r²SCAN+rVV10 run on bare (110) face of molybdenum, reaction [C4H10O3P]* + Ru(tmm)(CO)3 → [C4H10O3P]Ru(tmm)(CO)2* + CO (Ru(tmm)(CO)3 = tricarbonyl(trimethylenemethane)ruthenium) at a full inhibitor layer of butylphosphonic acid (bound by BuPO3H2 → PC4H10O3* + ½ H2; 5.9 per nm²), 1.54 nm² cell (remark: not checked against measurements; from a constrained structure, not a true saddle) finished: ETS − E(separated reactants) = 7.31 eV, activation barrier from the adsorbed state = 7.68 eV
r²SCAN+rVV10 run on bare (111) face of copper, reaction Hf(NMe2)4 → Hf(NMe2)3* + NMe2* (Hf(NMe2)4 = tetrakis(dimethylamido)hafnium) at a full inhibitor layer of 1-hexyne (bound by BuCCH → C6H9* + ½ H2; 6.1 per nm²), less one molecule per cell,, 1.48 nm² cell (remark: not checked against measurements; a surface atom is drawn up, over an unknown barrier; from a constrained structure, not a true saddle; its electronic state is in doubt; the inhibitors move aside, over an unknown barrier) finished: ETS − E(separated reactants) = 3.62 eV, activation barrier from the adsorbed state = 4.42 eV
rev-vdW-DF2//r²SCAN+rVV10 run on NH2/NH-terminated amorphous Si3N4 (4.3 NH2/nm², 4.3 NH/nm²), reaction N-H* + MoO2Cl2 → N-MoO2Cl* + HCl at a full inhibitor layer of benzotriazole (bound by benzotriazole + NH2* → C6H4N3* + NH3; 3.4 per nm²), less one molecule per cell,, 1.16 nm² cell (remark: not checked against measurements; its edge-sharing tetrahedra may be unusually reactive; one patch of a glass that a learned potential made; the slab has a lower form) finished: ETS − E(separated reactants) = 0.46 eV, activation barrier from the adsorbed state = 1.47 eV, E(adsorbed products) − E(separated reactants) = 0.28 eV, reaction energy including product desorption, relative to the separated reactants = 0.06 eV
optB88-vdW//r²SCAN+rVV10 run on amorphous SiO2 with 4.1 OH per nm², reaction O-H* + Ru(EtCp)2 → O-Ru(EtCp)* + EtCpH (Ru(EtCp)2 = bis(ethylcyclopentadienyl)ruthenium) at a full inhibitor layer of 2,2,6,6-tetramethyl-3,5-heptanedione (enol) (bound by Hthd + OH* → C11H19O2* + H2O; 1.4 per nm²), 1.45 nm² cell (remark: not checked against measurements; one patch of a glass that a learned potential made; the reference layer relaxed to a lower form; the slab has a lower form) finished: ETS − E(separated reactants) = 1.87 eV, activation barrier from the adsorbed state = 3.06 eV, E(adsorbed products) − E(separated reactants) = 1.20 eV, reaction energy including product desorption, relative to the separated reactants = 2.66 eV
rev-vdW-DF2//r²SCAN+rVV10 run on a-Al2O3 slab with 7.2 surface OH per nm², reaction [C6H6N]* + Mo(NtBu)2(NMe2)2 → NMe2* + [C6H6N]Mo(NtBu)2(NMe2) (Mo(NtBu)2(NMe2)2 = bis(tert-butylimido)bis(dimethylamido)molybdenum) at a full inhibitor layer of aniline (bound by aniline + OH* → C6H6N* + H2O; 4.5 per nm²), 1.11 nm² cell (remark: not checked against measurements; a higher saddle may lie on the way; a surface atom is drawn up, over an unknown barrier; an inhibitor lifts off the surface, over an unknown barrier; from a constrained structure, not a true saddle; includes a rearrangement of the surface; one patch of a glass that a learned potential made; the slab has a lower form; the top may be a constrained point on the way into the layer) finished: ETS − E(separated reactants) = 2.38 eV
optB88-vdW//r²SCAN+rVV10 run on a-HfO2 slab with 6.7 surface OH per nm², reaction O-H* + HfCp(NMe2)3 → O-Hf(C5H5)(NMe2)2* + HNMe2 (HfCp(NMe2)3 = (cyclopentadienyl)tris(dimethylamido)hafnium) at a full inhibitor layer of trichloro(propyl)silane (bound by Si(nPr)Cl3 + H* → SiC3H7Cl2* + HCl; 2.5 per nm²), less one molecule per cell,, 1.19 nm² cell (remark: not checked against measurements; a surface atom is drawn up, over an unknown barrier; from a constrained structure, not a true saddle; one patch of a glass that a learned potential made; the top may be a constrained point on the way into the layer) finished: ETS − E(separated reactants) = 0.00 eV, ΔETS, inhibited minus uninhibited surface, each at its best site = 1.74 eV
rev-vdW-DF2//r²SCAN+rVV10 run on bare (0001) face of ruthenium, reaction Ru(EtCp)2 → C14H17Ru* + H* (by C-H scission; Ru(EtCp)2 = bis(ethylcyclopentadienyl)ruthenium) at a full inhibitor layer of acetic acid (bound by AcOH → C2H3O2* + ½ H2; 7.6 per nm²), 1.57 nm² cell (remark: not checked against measurements; from a constrained structure, not a true saddle; the inhibitors move aside, over an unknown barrier) finished: ETS − E(separated reactants) = 3.45 eV, activation barrier from the adsorbed state = 3.88 eV, ΔETS, inhibited minus uninhibited surface, each at its best site = 5.29 eV
optB88-vdW//r²SCAN+rVV10 run on bare (100) face of TiN, reaction [C4H10O3Si]H* + MoO2Cl2 → [C4H10O3Si]MoOCl2(OH)* at a full inhibitor layer of butyltrihydroxysilane (bound by Si(nBu)(OH)3 → SiC4H11O3* + ½ H2; 5.6 per nm²), 1.78 nm² cell (remark: not checked against measurements; a higher saddle may lie on the way) finished: ETS − E(separated reactants) = 2.05 eV, activation barrier from the adsorbed state = 2.51 eV
r²SCAN+rVV10 run on bare W(110), reaction Mo(C6H6)2 → Mo(C6H6)* + C6H6* at a full inhibitor layer of acetylacetone (enol) (bound by Hacac → C5H7O2* + ½ H2; 2.7 per nm²), 1.48 nm² cell (remark: not checked against measurements; a structure isn't fully relaxed; from a constrained structure, not a true saddle; the inhibitors move aside, over an unknown barrier) finished: ETS − E(separated reactants) = 5.34 eV, activation barrier from the adsorbed state = 6.00 eV, ΔETS, inhibited minus uninhibited surface, each at its best site = 9.05 eV
r²SCAN+rVV10 run on amorphous SiOCN with 11% H (modelled as Si40O40N18C10H14), reaction Si-O + HF → Si-F + H-O of one molecule with one Si-O bond, at one 1.63 Å bond picked for a low transition state, with the attacked Si bonded to 4 O, and the leaving O to 2 Si at an angle of 144° to the bond (remark: barely checked against measurements; the glass is a bond-switching model; probably about 0.2 eV too low, to judge by coupled cluster on molecules) finished: saddle-point energy (isolated molecule + pristine glass taken as zero) = 0.19 eV, ΔE‡ relative to the molecule's lowest minimum beside the bond = 0.79 eV
rev-vdW-DF2//r²SCAN+rVV10 run on hydroxylated monoclinic ZrO2(-111), with 4.5 bridging OH per nm², reaction O-H* + RuO4 → O-RuO3(OH)*, 1.33 nm² cell (remark: r2SCAN+rVV10 missed its lab check on barriers) finished: ETS − E(separated reactants) = -0.13 eV
r²SCAN+rVV10 run on amorphous SiO2 with one OH group per six Si atoms (Si36O75H6 model), reaction Si-O + H2O → Si-OH + H-O of one molecule with one Si-O bond, mean over 3 typical bonds (remark: barely checked against measurements; the glass is a bond-switching model; probably about 0.2 eV too low, to judge by coupled cluster on molecules) finished: saddle-point energy (isolated molecule + pristine glass taken as zero) = 1.15 eV, ΔE‡ relative to the molecule's lowest minimum beside the bond = 1.64 eV